Simulation summary

According to r2SCAN+rVV10, C$_{4}$H$_{12}$F$_{6}$N$_{10}$Si (P$\bar{1}$, No. 2) has a volume of 8.7 Å³ per atom.
At the r2SCAN meta-GGA level, the lead osmium oxide Pb$_{4}$Os$_{6}$O$_{19}$ (I23, No. 197) shows a nearest neighbours (Os–O) of 1.92 Å and a nearest neighbours (Pb–O) of 2.37 Å.
At the r2SCAN meta-GGA level, Ba4CaZr5O15 (P4/m) shows an electron density of states mass of 1.5 m_e, an effective density of conduction states at 300 K of 4.4e+19 per cm³, a distance to the next conduction band of 0.00 eV, a hole mass of 2.2 m_e, a hole density of states mass of 6.3 m_e and an effective density of valence states at 300 K of 4e+20 per cm³.
At the r2SCAN meta-GGA level, Ba$_{3}$YPtRuO$_{9}$ (C2/m, No. 12) shows a formation energy of -2.41 eV per atom.
At the r2SCAN+rVV10 level, TiP$_{2}$Se$_{6}$ (Fdd2, No. 43) shows a mean Bader charge (Ti) of 1.74 e, a mean Bader charge (P) of 0.42 e and a mean Bader charge (Se) of -0.43 e.
At the r2SCAN meta-GGA level, ScCu3Al2 (P63/mmc) shows a states at the Fermi level of 0.26 per eV per atom.
According to r2SCAN+U, Rb2UBr5F (Cm) has a sizes of spin moments (with spin-orbit coupling, U) of 1.50 μB and a net spin moment (with spin-orbit coupling) of 1.89 μB per formula unit.
According to r2SCAN+rVV10, C$_{20}$H$_{20}$F$_{4}$N$_{8}$O$_{10}$ (P$\bar{1}$, No. 2) has a volume of 9.1 Å³ per atom.
At the r2SCAN meta-GGA level, LaIrIn$_{4}$ intermetallic (Cmcm, No. 63) shows an interband ε2 (0.5 eV) of 61, an interband ε2 (0.75 eV) of 48, an interband ε2 (1 eV) of 39, an interband ε2 (1.25 eV) of 34, an interband ε2 (1.5 eV) of 25 and an interband ε2 (2 eV) of 19.
According to r2SCAN meta-GGA, TiV$_{3}$ intermetallic (P4/nmm, No. 129) has a field gradient Vzz (Ti) of -0.09 ×10²¹ V/m², a field gradient's asymmetry (Ti) of 0.62, a quadrupole coupling size (Ti) of 0.517 MHz and a highest NQR line (Ti) of 0.106 MHz.
According to r2SCAN meta-GGA, CaMg15 (P-6m2) has a states at the Fermi level of 0.45 per eV per atom.
According to r2SCAN meta-GGA, Ni6CuGa3 (P21/m) has a nearest neighbours (Ni–Ga) of 2.41 Å, a nearest neighbours (Ni–Cu) of 2.46 Å and a nearest neighbours (Ni–Ni) of 2.46 Å.
At the r2SCAN+rVV10 level, C$_{6}$H$_{5}$IO (P2$_{1}$2$_{1}$2$_{1}$, No. 19) shows a distance to the next valence band of 0.00 eV.
According to r2SCAN+rVV10, Cs$_{2}$TcI$_{2}$Br$_{4}$ (I4/mmm, No. 139) has a distance to the next valence band of its spin of 0.00 eV.
At the HSE06 hybrid DFT level, the cesium palladium cadmium hydride Cs$_{2}$PdCdH$_{6}$ (Fm$\bar{3}$m, No. 225) shows a computed band gap of 1.98 eV.
According to r2SCAN+U, the lithium iron hafnium oxide Li$_{4}$FeHfO$_{6}$ (C2, No. 5) has an energy above hull of 38 meV/atom, a density of 5.32 g/cm³ and a formation energy with spin-orbit coupling of -2.432 eV/atom.